Computed values

When Cd₃S₂Se(010) in Fdd2 (18.8 Å thick) is calculated with r²SCAN+D3(BJ) (remark: doubtful: it includes the strain energy of another functional's geometry), the surface energy is 0.53 J/m^2.
We ran HSE03 on the (10-10) surface of SrNiCu2Ga4 in R-3m (5.9 Å film) (remark: doubtful: it includes the strain energy of another functional's geometry) and found that its surface energy is 1.06 J/m^2.
We ran HSE06 on the (110) surface of Hf4MoPd in P4/mmm (4.7 Å film) (remark: doubtful: it includes the strain energy of another functional's geometry) and found that its surface energy is 1.79 J/m^2.
We ran AM05 on VCu₂(100) in I4/mmm (8.8 Å thick) (remark: doubtful: it includes the strain energy of another functional's geometry) and found that its surface energy is 2.69 J/m^2.